DFT results

## orthorhombic Ti<sub>5</sub>Nb intermetallic (Pmm2), -3% biaxial strain in the (001) plane
PET-OMAD-S (machine-learned potential) results
E(ε) − E(0): 21.07 meV/atom
average in-plane stress (tensile positive): -6.942 GPa